Simulation summary

r²SCAN gives the (11-20) surface of Ba2Li2CS (P-6m2) (6.2 Å film) a mean NN distance of 2.344 Å, a film thickness (nucleus to nucleus) of 6.793 Å and a smallest interatomic separation of 1.931 Å. GGA-PBEsol gives rhombohedral sodium metaniobate(112̄0) surface (R3c) (5.5 Å thin film) a surface energy per unit area of 0.8 J/m^2. r²SCAN gives Cl₈Li₆V Suzuki phase a largest on-site spin moment of 2.642 Bohr magnetons. GGA-PBE gives AgAl₃ (Cmmm) a DOS near EF (about ±0.4 eV) of 0.356 states/eV per atom. PET-MAD-S 1.6 (machine-learned potential) gives Al₂As₃Ga(010) surface (Imm2) (18.3 Å thin film) a surface energy per unit area of 0.9 J/m^2. MACE-MPA-0 (machine-learned potential) predicts that a neutral Cd interstitial in Cd3S2Se (P3m1) (24-atom cell, from the pure elements) has a defect formation enthalpy ΔHf of 1.9 eV. rev-vdW-DF2 predicts that TaPtSe4 (P-3m1) has a DOS near EF (about ±0.4 eV) of 0.344 states/eV per atom. SevenNet-0 (machine-learned potential) predicts that a neutral As interstitial in marcasite-type RuAs2 (Pnnm) (24-atom cell, Ru-rich) has a defect formation enthalpy ΔHf of 2.3 eV.